DFT results

Q: What does DFT (LDA) give for orthorhombic OVZr3 (Cmcm) (spin-restricted) (remark: doubtful: it includes the strain energy of another functional's geometry)?
A: The energy difference E − EFM (reference initialized as FM) is -72.51 meV per V atom.

Q: What does vdW-DF2 give for orthorhombic CaO10V4 (Pmm2) (AFM stacking of FM (100) layers) (remark: doubtful: it includes the strain energy of another functional's geometry)?
A: The energy difference E − EFM (reference initialized as FM) is 4.72 meV per V atom.

Task: estimate the DFT (LDA) result for monoclinic HfSe3TeV (Pm) (spin-restricted) (remark: doubtful: it includes the strain energy of another functional's geometry).
Answer: energy difference E − EFM (reference initialized as FM) -16.90 meV per V atom

Task: estimate the TM result for trigonal PtS8Sn2V (P-3m1) (spin-restricted) (remark: doubtful: it includes the strain energy of another functional's geometry).
Answer: energy difference E − EFM (reference initialized as FM) 203.8 meV per V atom

Q: What does WC give for monoclinic CaCl4I2RbV (C2) (AFM stacking of FM (001) layers) (remark: doubtful: it includes the strain energy of another functional's geometry)?
A: The energy difference E − EFM (reference initialized as FM) is 0.50 meV per V atom.

Q: What does r²SCAN-L give for rhombohedral MgO3V (R-3) (spin-restricted) (remark: doubtful: it includes the strain energy of another functional's geometry)?
A: The energy difference E − EFM (reference initialized as FM) is 223.9 meV per V atom.

Q: What does DFT (PBEsol) give for tetragonal Ba3O7V2 (I4/mmm) (AFM stacking of FM (100) layers) (remark: doubtful: the differences between the cells may be largely numerical noise or rounding)?
A: The energy difference E − EFM (reference initialized as FM) is 0.12 meV per V atom.

Q: What does mBEEF give for rhombohedral Pt2S6V (R-3) (AFM stacking of FM (10-10) layers) (remark: doubtful: it includes the strain energy of another functional's geometry)?
A: The energy difference E − EFM (reference initialized as FM) is -124.0 meV per V atom.

Task: estimate the LAK result for hexagonal Ge2Nb3SiV3 (P-62m) (spin-restricted) (remark: doubtful: it includes the strain energy of another functional's geometry).
Answer: energy difference E − EFM (reference initialized as FM) 276.5 meV per V atom

Q: What does optPBE-vdW give for tetragonal NbO6TaV (P4_2nm) (AFM stacking of FM (001) layers) (remark: doubtful: it includes the strain energy of another functional's geometry)?
A: The energy difference E − EFM (reference initialized as FM) is -6.23 meV per V atom.

Q: What does SCAN+rVV10 give for tetragonal Ca2O4V (I-42d) (spin-restricted)?
A: The energy difference E − EFM (reference initialized as FM) is 474.0 meV per V atom.

Q: What does DFT (LDA) give for orthorhombic Au2BaSe4V (I222) (spin-restricted) (remark: doubtful: it includes the strain energy of another functional's geometry)?
A: The energy difference E − EFM (reference initialized as FM) is 88.62 meV per V atom.